{"compound": "Pmc21 InGaN2(100) [wurtzite (11-20)] on P-3m1 Mg3Nb6O11(0001)", "method": "r2SCAN+rVV10", "work of separation [J/m^2]": 1.59, "shortest nearest-neighbour distance across the interface [Å]": 1.91, "interface dipole barrier [eV]": 0.46}
{"compound": "Mo (110) deposited on RuO2 (101)", "method": "r2SCAN+rVV10", "remark": "this method failed its lab check", "work of separation [J/m^2]": 4.57, "work of adhesion (limited to the metal's work of cohesion) [J/m^2]": 4.57, "equilibrium wetting angle θeq [°]": 69}
{"compound": "cubic NbO (110) on top of cubic Lu2O3 (110)", "method": "r2SCAN+rVV10", "shortest nearest-neighbour distance across the interface [Å]": 2.03, "interface dipole barrier [eV]": 0.68}
{"compound": "interface between Au and Cd2SeTe (110)", "method": "DFT (r2SCAN)", "areal energy density of the interface [J/m^2]": 0.66}
{"compound": "ScIr on α-Ga2O3(0001)", "method": "r2SCAN with HSE06 band edges", "remark": "this method failed its lab check", "n-SBH [eV]": -0.04, "p-SBH [eV]": 4.67}
{"compound": "interface between ZrC and AlGaN2 (10-10)", "method": "r2SCAN with HSE06 band edges", "remark": "this method failed its lab check", "n-SBH [eV]": 1.52, "p-SBH [eV]": 2.66}
{"compound": "HfS3 on GaS", "method": "r2SCAN+rVV10", "E_bind [meV Å⁻²]": 14.96, "interlayer distance d [Å]": 3.428, "interfacial dipole step ΔV [eV]": -0.009}
{"compound": "interface of In0.3125Al0.6875As0.875Sb0.125 with In0.5Ga0.5P0.75Sb0.25, coherently strained to (001)-oriented InP", "method": "HSE06 + SOC", "Ec(In0.5Ga0.5P0.75Sb0.25) - Ec(In0.3125Al0.6875As0.875Sb0.125) [eV]": -0.280, "Ev(In0.3125Al0.6875As0.875Sb0.125) - Ev(In0.5Ga0.5P0.75Sb0.25) [eV]": -0.211, "calculated energy gap of In0.3125Al0.6875As0.875Sb0.125 [eV]": 1.535, "calculated energy gap of In0.5Ga0.5P0.75Sb0.25 [eV]": 1.043}
{"compound": "tetragonal Mo2B (001) on top of orthorhombic CaAg (001)", "method": "r2SCAN+rVV10", "work of separation [J/m^2]": 2.42, "shortest nearest-neighbour distance across the interface [Å]": 2.79, "contact potential difference V_CPD [eV]": 1.80}
{"compound": "F-43m TiCoSb(110) on I-42m Cu2CdSiTe4(001)", "method": "r2SCAN+rVV10 with HSE06 band edges", "Ev(TiCoSb) - Ev(Cu2CdSiTe4) [eV]": -0.21, "Ec(TiCoSb) - Ec(Cu2CdSiTe4) [eV]": 0.05}
{"compound": "cubic RuAl (100)/tetragonal AgIn5Se8 (001)", "method": "r2SCAN+rVV10 with HSE06 band edges", "remark": "this method failed a lab check: a barrier's change between two metals on one substrate", "n-SBH [eV]": 0.25, "p-SBH [eV]": 0.93}
{"compound": "hexagonal InN (11-20) on top of tetragonal AlGaAs2 (100) [zincblende (110)]", "method": "r2SCAN+rVV10", "work of separation [J/m^2]": 1.57, "shortest nearest-neighbour distance across the interface [Å]": 1.85, "interface dipole barrier [eV]": -0.66}